First-principles data

β-Si3N4(0001) substrate with reactive-site densities of 6.0 NH2/nm² and 6.0 NH/nm², reaction N-H* + Si2H6 → N-SiH3* + SiH4 (first ligand exchange), 1.50 nm² supercell / r2SCAN+rVV10 / H-Si distance at the transition state (a bond that the reaction forms): 2.39 Å / Si-N distance at the transition state (a bond that the reaction forms): 1.82 Å / N-H distance at the transition state (a bond that the reaction breaks): 1.07 Å / Si-Si distance at the transition state (a bond that the reaction breaks): 3.05 Å / lower bound on the transition state's imaginary frequency: 142 cm-1
model SiOCH: methylated a-SiO2, 2.8 Si-CH3 nm⁻², 1.4 OH nm⁻², reaction O-H* + Si2Cl6 → O-SiCl3* + SiHCl3, surface cell area 1.45 nm² / r2SCAN+rVV10 (remark: one patch of a glass that a learned potential made; the slab may have a lower form) / H-Si distance at the transition state (a bond that the reaction forms): 2.11 Å / Si-O distance at the transition state (a bond that the reaction forms): 1.76 Å / O-H distance at the transition state (a bond that the reaction breaks): 1.06 Å / Si-Si distance at the transition state (a bond that the reaction breaks): 2.97 Å / lower bound on the transition state's imaginary frequency: 435 cm-1
(2×1) dimer reconstruction of silicon (100) bearing one chemisorbed hydrogen atom on each dimer atom, reaction Si-H* + Si2H6 → Si-SiH3* + SiH4 (ligand exchange on a hydrogen-ended surface), cell area 1.18 nm² / r2SCAN+rVV10 / H-Si distance at the transition state (a bond that the reaction forms): 1.84 Å / Si-Si distance at the transition state (a bond that the reaction forms): 2.46 Å / Si-H distance at the transition state (a bond that the reaction breaks): 1.86 Å / Si-Si distance at the transition state (a bond that the reaction breaks): 2.48 Å / lower bound on the transition state's imaginary frequency: 726 cm-1
Cl-covered Si0.5Ge0.5(001)-2×1, strained to the lattice of Si (−2.0%), reaction H2(g) + Cl* → H* + HCl(g) (exchange with a surface group; the two bonds swap partners) at a surface Si atom, 2.36 nm² cell / r2SCAN+rVV10 (remark: one random arrangement of the alloy) / H-Si distance at the transition state (a bond that the reaction forms): 1.70 Å / H-Cl distance at the transition state (a bond that the reaction forms): 1.76 Å / H-H distance at the transition state (a bond that the reaction breaks): 0.89 Å / Si-Cl distance at the transition state (a bond that the reaction breaks): 2.62 Å / lower bound on the transition state's imaginary frequency: 664 cm-1
otherwise H-covered 4H-SiC(0001), reaction C2H5* → H* + C2H4(g) (β-hydride elimination; the group's β H atom goes to the Si atom that bore the alkyl) at two neighbouring top atoms (Si-C2H5 and Si-H), 0.98 nm² cell / r2SCAN+rVV10 / H-Si distance at the transition state (a bond that the reaction forms): 1.63 Å / C-H distance at the transition state (a bond that the reaction breaks): 1.70 Å / Si-C distance at the transition state (a bond that the reaction breaks, shorter of two): 2.45 Å / Si-C distance at the transition state (a bond that the reaction breaks, longer of two): 2.46 Å / lower bound on the transition state's imaginary frequency: 489 cm-1